First-principles data

When Y2MnFeO6 (P21/c) is calculated with DFT (r2SCAN), the density is 5.68 g/cm³, the energy above competing phases is 6 meV/atom and the cohesive energy is 6.23 eV/atom.
We ran DFT (r2SCAN) on BaCaFeRuO6 (R3) and found that its formation energy is -2.16 eV/atom.